monoanion [Sr(C3H2O4)(OH)(H2O)5]⁻ in water solution, roughly dodecahedral, singlet, ligand bound by 2 carboxyl O; ligand, in any protonation state: malonate by B3LYP-D4/C-PCM with no outer waters → O-H bond length of the most positive H 0.968 Å, zero-point energy 489.8 kJ/mol, coordination number of Sr 8
the reaction 2 Ru(Me-amd)2(CO)2(g) + 4 SiHCl3(g) → Ru2Si3(s) + SiCl4(g) + 4 CH3NCCH2(g) + 4 HCN(g) + 4 CO(g) + 4 H2(g) + 8 HCl(g), Me-amd: N,N'-dimethylacetamidinate by RPBE//rev-vdW-DF2 (remark: this method missed its lab check, putting depositions too far uphill) → reaction free energy with each gas at 1 bar (300 °C) -0.37 eV
gas-phase oxygen transfer Rh(EtCp) + N2O → RhO(EtCp) + N2 by PBE0-D3(BJ)//ωB97X-D3(BJ) (remark: the same calculation in ωB97M-V missed its lab check on transition metals' reaction enthalpies) → reaction enthalpy at 298 K -240.2 kJ/mol
wurtzite GaN, complex formed by substitutional Fe on the Ga site and substitutional Li on the Ga site (FeGa–LiGa), charge -2, Cs symmetry, local vibrational mode: the 9th highest of 9, in a phonon gap by r2SCAN → share of the mode's kinetic energy (on the defect's Li) 0.38, share of the mode's kinetic energy (on an N 2.03 Å from the defect's Li) 0.17, share of the mode's kinetic energy (on a nearby Ga) 0.07, share of the mode's kinetic energy (on an N 2.02 Å from the defect's Li) 0.05, share of the mode's kinetic energy (on an N 2.05 Å from the defect's Li) 0.05, share of the mode's kinetic energy (on a nearby Fe) 0.03
alpha-Al2O3 (R-3c), C on O's site next to Y on Al's site, charge 0, spin 1, about C1 symmetry by PBEsol on HSE06 geometries → net spin on all the Al atoms 0.13 electrons, net spin on all the C atoms 1.39 electrons, net spin on all the O atoms 0.40 electrons, net spin on all the Y atoms 0.07 electrons
a single Cu adatom on Cu(110) under 3% of biaxial compression by transition-state theory on PBEsol with r2SCAN+rVV10's prefactor (remark: not checked against measurements; the prefactor is assumed, and may be tenfold off) → rate per path of exchange with a surface atom (25 °C) 1.7e+08 s⁻¹, rate per path of exchange with a surface atom (100 °C) 1.3e+09 s⁻¹, rate per path of exchange with a surface atom (250 °C) 1.3e+10 s⁻¹, rate per path of exchange with a surface atom (400 °C) 4.7e+10 s⁻¹
C (#227), complex formed by substitutional Si and the H interstitial (Si_C–H_i), total magnetization (μB): 1 for q = 0, 0 for q = -1, metastable minimum for q = 0 by r2SCAN + one-dimensional multiphonon theory with HSE06 coupling (remark: the pair isn't bound at some charges; other routes probably dominate; such values missed their lab check badly, and real capture can be far faster) → direct multiphonon capture cross-section at 300 K (electron capture at charge 0) 2.8e-23 cm²
gaseous V(vinyl)4, name: tetravinylvanadium by G0W0@ωB97X-D3(BJ)//ωB97X-D3(BJ) (remark: not checked against measurements) → binding energy of occupied level 7 (counted from the highest, with levels of like energy grouped) 10.4 eV, binding energy of occupied level 8 (counted from the highest, with levels of like energy grouped) 10.4 eV, binding energy of occupied level 9 (counted from the highest, with levels of like energy grouped) 10.5 eV, binding energy of occupied level 10 (counted from the highest, with levels of like energy grouped) 13.7 eV, binding energy of occupied level 11 (counted from the highest, with levels of like energy grouped) 14.0 eV, binding energy of occupied level 12 (counted from the highest, with levels of like energy grouped) 15.4 eV
aqueous-phase reaction of H3PO4 with AlCl2(AsH2)(H2O) to form P(O)(OH)2(OAlCl2(H2O)) and AsH3, 1 M in pure H2O, no dissociation, no explicit solvent waters by LC-ωPBE-D3(BJ)/SMD//B3LYP-D4 (remark: checked against only a few measurements) → Gibbs energy of reaction at 25 °C -108.0 kJ/mol
reaction Ni(CO)4* → Ni(CO)3* + CO* on Ni-terminated δ-Ni2Si(100) (axes b < a < c) precovered with 3.8 CO per nm², periodic surface cell of 1.05 square nanometres by harmonic transition-state theory on r2SCAN+rVV10//rev-vdW-DF2 (remark: the same calculation in rev-vdW-DF2 missed its lab check on clean surfaces' barriers; the layer rearranges into a higher form than its reference, and a lower one may exist; it may split as it lands; only an estimate, as no saddle converged; may be too fast, as any rise to the separated fragments isn't counted) → log10 of the forward rate constant in s⁻¹ (200 °C) 12.2, log10 of the forward rate constant in s⁻¹ (300 °C) 12.2, log10 of the forward rate constant in s⁻¹ (400 °C) 12.3
cubic Y2O3, complex formed by substitutional Hf on the Y site and the H interstitial (Hf_Y–H_i), charge -1, spin 1/2, on the Y site with 6 O at a mean 2.28 Å, about C1 symmetry, nucleus: Y with 6 O at 2.27 to 2.36 Å, 3.81 Å from the atom with the most spin by r2SCAN on HSE06 geometries → net spin on the atom (in its Voronoi cell) 0.130 electrons
m-ZrO2, complex formed by substitutional Ca on the Zr site and the O vacancy (CaZr–VO), charge -1, spin 1/2, on the O site with 3 Zr at a mean 2.09 Å, about C1 symmetry, nucleus: Zr with 7 O at 2.06 to 2.27 Å, 3.4 Å from the atom with the most spin by r2SCAN on HSE06 geometries → net spin on the atom (in its Voronoi cell) 0.008 electrons
amorphous In-Ga-Zn oxide (In:Ga:Zn = 2:1:3), In atom (neighbours O at 2.15, 2.18, 2.20 and 2.21 Å; H at 1.74 Å; nearest metal Zn at 3.00 Å; 1.74 Å from the defect) at an O vacancy holding two H (charge 0; as two H on metals; the missing O was bonded to 4 In; nearest metals In at 2.2 Å, In at 2.3 Å, In at 2.4 Å, In at 2.8 Å and Zn at 3.0 Å) by r2SCAN (remark: not checked against measurements; a learned potential made the glass; with the core hole its sign may differ) → initial-state In 1s binding-energy shift (relative to its element's mean in the defect-free film) 0.17 eV, initial-state In 1s binding-energy shift (relative to the same atom without the defect) 0.33 eV
SiH2(CH3)(N(CH3)2)(g) + AlH3(g) → SiH3N(CH3)2(g) + AlH2(CH3)(g) by ωB97M-V//ωB97X-D3(BJ) (remark: not checked against measurements) → activation enthalpy at 298 K (from separated reactants, singlet path) 55.9 kJ/mol
three-Ga-backed N dangling-bond trap near the Al2O3-on-Al0.25Ga0.75N(0001) interface, 1.0 Å into the Al0.25Ga0.75N from interface 2, the N face, (000-1), of Al0.25Ga0.75N against Al2O3, total charge 0, reaction: N-H → bare N + H on a nearby anion by RPBE + transition-state theory with a kT/h prefactor (remark: one path at one site in one model; not checked against measurements) → log10 of the zero-point-corrected forward rate per second (at 125 °C) -7.4, log10 of the zero-point-corrected forward rate per second (at 400 °C) 1.1
HfSiO4 (I41/amd), Co on Hf's site, net spin 6 μB at charge +1 and 5 μB at charge 0 by DD-r2SCAN (remark: the same atoms are lower as another defect; the spin is unsure) → mass-weighted displacement ΔQ between the charge states (+1/0) 3.10 amu^½ Å, largest displacement of an atom between the charge states (+1/0) 0.22 Å
solid aluminum 2,4-pentanedionate (Al(C5H7O2)3), molecular crystal, SG P21/c, 4 f.u./primitive cell by r2SCAN+rVV10//rev-vdW-DF2 (remark: the same calculation in rev-vdW-DF2 missed its lab check on differences between like compounds; melting and decomposition are ignored) → log10 of the vapor pressure in Pa (25 °C) -5.3, log10 of the vapor pressure in Pa (75 °C) -1.7, log10 of the vapor pressure in Pa (125 °C) 1.0, log10 of the vapor pressure in Pa (175 °C) 3.0
cubic BAs (F-43m), As on B's site, net spin 0 μB at charge +2 and 1 μB at charge +1 by HISS (remark: such values missed their lab check) → vertical emission energy if radiative (electron capture at charge +2) 0.93 eV, vertical photoionization energy (electron release from charge +1) 1.10 eV, vertical emission energy if radiative (hole capture at charge +1) 1.05 eV, vertical photoionization energy (hole release from charge +2) 1.22 eV
fcc Ni, complex formed by substitutional Ge and a monovacancy (GeNi–VNi), in the lowest-energy configuration along its migration path by PBEsol → local moment on the solute 0.0 μB, change in the total moment from the defect -3.1 μB
GaAs (#216), Ti_Ga at the Ga core of the 90° Shockley partial dislocation, Burgers vector 1/6⟨112⟩, line along ⟨110⟩, glide plane (111), core structure: glide set, with the double-period reconstruction, one defect per 16.0 Å of line by HSE06 on r2SCAN geometries (remark: the same calculation in r2SCAN missed its lab check in Si) → binding energy to the dislocation (positive if they attract, Fermi level 0.45 eV above the valence band) 0.48 eV, binding energy to the dislocation (positive if they attract, Fermi level 1.19 eV above the valence band) 0.46 eV
silicon (100) surface (2×1) whose dimers each carry one hydrogen atom and one OH group, with all the groups on the same side of the row, surface Si atom (bonded to O and 2 Si, and to C of the adsorbate; 1.4 Å below the adsorbate-free surface's top heavy atom) beside reacted NiCp2 (inserted into a surface Si-Si bond), at a coverage of 0.85/nm² by r2SCAN ΔSCF on r2SCAN+rVV10 geometries (remark: its lab check passed, but had no case like this; the surface is metastable, as it has a lower form; other products may be lower) → core-level Si 2p3/2 binding energy (from the vacuum level of the adsorbate-free surface, calibrated to one measured line) 104.61 eV, core-level Si 2p3/2 binding-energy shift (relative to the substrate's own line) 1.04 eV, initial-state part of the Si 2p3/2 shift (relative to the substrate's own line) 0.52 eV, final-state (screening) part of the Si 2p3/2 shift (relative to the substrate's own line) 0.52 eV
amorphous In-Ga oxide (In:Ga = 2:1), O atom (neighbours Ga at 1.99 Å (which has 6 O), In at 2.22 Å (4 O), In at 2.23 Å (6 O), In at 2.36 Å (4 O); 2.64 Å from the defect) at interstitial H (charge -1; as H on metal; nearest metals In at 1.8 Å, In at 2.0 Å, Ga at 2.4 Å, Ga at 3.3 Å and Ga at 3.6 Å) by LAK ΔSCF on r2SCAN geometries (remark: not checked against measurements; a learned potential made the glass; usually not the lowest form at this charge; without the cell's charged background, about 0.2 eV higher per unit of positive charge) → core-level O 1s binding-energy shift (relative to its element's mean in the defect-free film) -0.75 eV
SiH3CH3* → SiH2CH3* + H* on the Si-terminated tetragonal WSi2(112) surface with 4.0 N(CH3)2/nm² preadsorbed, periodic surface cell of 1.24 square nanometres by harmonic transition-state theory on RPBE//rev-vdW-DF2 (remark: the reactant is unbound in this method, so this means little) → log10 of the forward rate constant in s⁻¹ (200 °C) -6.3, log10 of the forward rate constant in s⁻¹ (300 °C) -3.3, log10 of the forward rate constant in s⁻¹ (400 °C) -1.2
hydroxylated m-HfO2(001) with 7.6 bridging OH/nm², band of the O-H stretch of OH bonded to two Hf (the lower in wavenumber of 2 such; one mode per cell) at the reacting site after the step O-H* + O-MoO2Cl* → (O)2MoO2* + HCl (earlier: MoO2Cl2 binds at O-H and loses Cl as HCl), slab model with a cell area of 1.1 nm² by PBEsol (remark: not checked against measurements; the product may have lower forms) → infrared intensity (per cell, field normal to the surface) 7.6 km/mol
initially clean Al(111) with 7.3 H atoms added per nm², recoil ejection of AlH from the surface, kick along the outward normal to the group AlH as a whole, which has 2 Al-Al and 3 Al-H bonds to the surface and whose Al lies 1.58 Å below the highest atom, 0.83 nm² cell at 0 K, one trajectory after a recoil of 3.967 eV, the departing fragment being the kicked atoms with any ligands that hung on them, less any that have broken away by r2SCAN molecular dynamics (remark: the fragment may still share charge with the slab where its flight was stopped) → greatest force pulling the departing fragment back 2.99 eV/Å, rise of the departing fragment at the greatest force 1.08 Å
Tb-substituted Pbca ZrO2 (antipolar orthorhombic), Tb/(all cations) = 12.5%, compensating O vacancy site fraction = 3.12%, 0 GPa, Zr28Tb4O62 quasirandom supercell, single configuration by PBEsol (remark: not checked against measurements) → shortest edge of the pseudocubic cell 5.077 Å, middle edge of the pseudocubic cell 5.137 Å, longest edge of the pseudocubic cell 5.265 Å
A-La2O3, complex formed by substitutional Al on the La site and substitutional Ge on the La site (AlLa–GeLa), global-minimum configuration found for each charge state by DD-r2SCAN (remark: its two charges lie on unlike sites or axes; not checked against measurements) → transition level above valence band (-1/-3) 5.01 eV
glassy SrTiO3, reaction Ti-O + HCl → Ti-Cl + H-O of one molecule with one Ti-O bond, lowest value found among bonds of this type by rev-vdW-DF2 on r2SCAN+rVV10 geometries (remark: the same calculation in r2SCAN+rVV10 missed its lab check on reaction energies; a learned potential made the glass; the search is unsure in glasses with a metal; the attacked bond doesn't fully break; includes a lasting rearrangement of the glass) → reaction energy (from the free gas and the empty glass, negative if favourable) -1.23 eV
α-cristobalite SiO2(101) surface with 4.9 single silanol groups per nm², F atom (in F4H3N2W; bonded to W; accepting an H bond from O; one of 3 alike) of the adsorbed product of the step O-WF5* + N2H4 → O-WF4(NHNH2)* + HF (earlier: WF6 binds at O-H and loses F as HF), at a coverage of 0.61/nm² by PBEsol ΔSCF on r2SCAN+rVV10 geometries (remark: not checked against measurements; the product may have lower forms) → core-level F 1s binding-energy shift (relative to F bonded to W in gaseous WF6) -2.45 eV
amorphous In-Ga-Zn oxide (In:Ga:Zn = 1:4:1), Ga atom (bonded to 4 O at 1.82 to 1.88 Å) (the highest in coupling of 3 such), defect-free, quenched sample 3 by HSE06 on r2SCAN geometries (remark: such values missed their lab check; a learned potential made the glass) → quadrupole coupling C_Q of ⁷¹Ga 21.6 MHz
parallel-plate capacitor of wurtzite-type Al0.67Sc0.33N(0001) with both Pd(110) plates grounded, 8 cation layers, cation-ordered alloy with the minority species in zigzag chains, face-centered cubic Pd strained into lattice match with the film, sharp-interface monodomain model, layers indexed from the interface at the tail of P by r2SCAN+rVV10 (remark: not checked against measurements; the electrode is strained by up to 5.6%; an electrode reconstructed) → density of states at the Fermi level in cation plane 1 0.027 per eV per cation, density of states at the Fermi level in cation plane 2 0.0064 per eV per cation, density of states at the Fermi level in cation plane 3 0.00071 per eV per cation, density of states at the Fermi level in cation plane 4 0.00021 per eV per cation, density of states at the Fermi level in cation plane 5 0.00031 per eV per cation, density of states at the Fermi level in cation plane 6 0.0016 per eV per cation
amorphous InGaZnO4 with 6.9 OH/nm², band of the antisymmetric deformation of SiH3 bonded to O (mixed with the umbrella of SiH3 bonded to O; Si-O stretch of O bonded to Ga and Si; the higher in wavenumber of 2 such; one mode per cell) at the reacting site before the step O-SiH3* + H2O → O-SiH2(OH)* + H2 (earlier: SiH3(NiPr2) binds at O-H and loses NiPr2 as HNiPr2), slab model with a cell area of 1.2 nm² by r2SCAN+rVV10 (remark: such values missed their lab check in r2SCAN+rVV10; one small patch, and a learned potential made the glass) → harmonic wavenumber 988 cm-1